DFT results

## ordered PbS$_{0.4}$Se$_{0.6}$ (110) (C2/m), 12.3 Å thick film
GGA-PBE results
ionization potential: 4.75 eV

## Ruddlesden-Popper dibarium stannate (001), 6.6 Å thick film
GGA-PBEsol results
calculated band gap: 2.35 eV

## Hf$_{2}$ZrSe$_{3}$Te$_{3}$ (Cm), two-dimensional structure, 2-layer-thick film
optB88-vdW results
density of states within about 0.2 eV of the Fermi level: 0.141 states/eV per atom

## ScNbSi$_{2}$ (Pmc2$_{1}$)
r2SCAN meta-GGA results
formation energy: -0.77 eV per atom

## samarium(II) telluride (P6$_{3}$/mmc)
DFT-LDA results
density of states within about 0.2 eV of the Fermi level: 4.975 states/eV per atom
mean Fermi velocity: 0.268 10⁵ m/s
spin polarisation near the Fermi level: 97.64 %
largest spin moment on one atom: 5.583 μB

## IrCo$_{2}$ (P$\bar{3}$m1)
GGA-PBE results
lowest optical phonon at the zone centre (negative if imaginary): 102.5 cm⁻¹

## V$_{2}$CoNiSi$_{2}$ (R3m)
GGA-PBEsol results
largest spin moment on one atom: 0.499 μB

## ordered Al$_{0.75}$Ga$_{0.25}$P (Pm)
DFT-LDA results
calculated band gap: 1.49 eV

## cubic perovskite strontium chromite, neutral vacant Sr site (Va$_{\mathrm{Sr}}$), 40-atom host supercell
GGA-PBE results
remark: doubtful
density of states within about 0.4 eV of the Fermi level: 0.568 states/eV per atom
spin polarisation near the Fermi level: 0.47 %

## antimony(III) sulfide, Cd substitutional on Sb (Cd$_{\mathrm{Sb}}$) (5-fold site) in a sheet, 12.5% Cd-doped
GGA-PBE results
height between the outermost atoms: 5.266 Å
mean distance from the doped site to its 5 nearest neighbours: 2.697 Å
change in area per atom: -6.385 %

## ordered PbHf$_{0.5}$Ti$_{0.5}$O$_{3}$ (Pmm2), F substitutional on O (F$_{\mathrm{O}}$) (site 5 of 5), 8.33% F-doped
PBE0 results
remark: doubtful
net spin moment of the cell: 0.250 μB
largest spin moment on one atom: 0.119 μB

## ordered W$_{0.25}$Mo$_{0.75}$Se$_{0.75}$Te$_{1.25}$ (P3m1), neutral Mo antisite on the Se site (Mo$_{\mathrm{Se}}$) (site 2 of 3), pure-element reservoirs, 36-atom supercell
rev-vdW-DF2 results
formation energy: 4.84 eV

## columbite titanium(IV) oxide (001), 7.3 Å thick film
DFT-LDA results
surface energy: 1.64 J/m²
expt.: TiO2 (rutile, P42/mnm): mean surface energy = 2.2 J/m² (anhydrous surface)

## GeBi$_{2}$SeTe$_{3}$ (R3m), two-dimensional structure, 1-layer-thick film
vdW-DF-C09 results
calculated smallest direct gap: 0.531 eV

## ordered Hg$_{0.5}$Zn$_{0.5}$Se (11$\bar{2}$0) (R3m), 4.1 Å thick film
HSE06 hybrid DFT results
calculated smallest direct gap: 2.537 eV

## ordered Al$_{0.5}$In$_{0.25}$Ga$_{0.25}$As$_{0.5}$Sb$_{0.5}$ (Pmm2)
PBE+D3(BJ) results
remark: doubtful: it includes the strain energy of another functional's geometry
formation energy: -0.17 eV per atom

## PtPdSi (100) (I$\bar{4}$m2), 8.1 Å thick film
SevenNet-l3i5 (machine-learned potential) results
remark: doubtful
surface energy: 1.20 J/m²

## In$_{3}$P$_{2}$As (11$\bar{2}$0) (P3m1), 6.3 Å thick film
PBE+D3 results
ionization potential: 5.07 eV

## ordered Hf$_{0.25}$Zr$_{0.25}$Ti$_{0.5}$N (100) (I4/mmm), 4.4 Å thick film
GGA-PBEsol results
work function: 2.60 eV

## ordered Hf$_{0.5}$Zr$_{0.5}$S$_{1.5}$Se$_{0.5}$ (P3m1)
HSE06@PBE results
calculated widest gap near the Fermi level: 1.411 eV
calculated gap between filled and empty levels: 1.411 eV

## ordered In$_{0.25}$Ga$_{0.75}$S, two-dimensional structure
PET-MAD-S 1.6 (machine-learned potential) results
formation energy: -0.75 eV per atom

## TiS2 (P-3m1)
PBE+D3(BJ) results
mean Fermi velocity: 3.345 10⁵ m/s

## TiNiSi$_{4}$ (11$\bar{2}$0) (R$\bar{3}$m), 7.3 Å thick film
SevenNet-l3i5 (machine-learned potential) results
surface energy: 1.47 J/m²

## Pb4SSe3 (P4/mmm), (110) surface, 12.1 Å film
GGA-PBE results
remark: doubtful: the k-points may have missed a band edge, or a crossing of bands
electron affinity: 3.27 eV

## B2 nickel monoaluminide (110) (Pm$\bar{3}$m), 12.3 Å thick film
WC results
remark: doubtful: it includes the strain energy of another functional's geometry
surface energy: 1.81 J/m²

## Mg$_{6}$S$_{3}$Te$_{2}$Se (10$\bar{1}$0) (P31m), 19.2 Å thick film
PBEsol+D3(BJ) results
ionization potential: 5.89 eV

## PtNiS$_{2}$ (R3m)
rev-vdW-DF2 results
volume: 16.3 Å³ per atom

## MoSeTe (P2$_{1}$/m)
PBE+D3(BJ) results
formation energy: -0.39 eV per atom

## MgVAsO$_{6}$ (Cm)
PET-OMat-S (machine-learned potential) results
highest zone-centre vibration of the computed cell: 944.4 cm⁻¹

## MoReS$_{4}$, neutral vacant S site (Va$_{\mathrm{S}}$) (next to 2 Mo and 1 Re) in a sheet, 36-atom host supercell
PW91 results
work function: 4.68 eV

## La$_{5}$Bi$_{3}$ (P6$_{3}$/mcm), neutral B interstitial defect (B$_{\mathrm{i}}$), 32-atom host supercell
GGA-PBE results
largest shift of a host atom: 0.213 Å

## YTiO3 (R3c)
GGA-PBEsol results
remark: doubtful: it includes the strain energy of another functional's geometry
formation energy: -3.31 eV per atom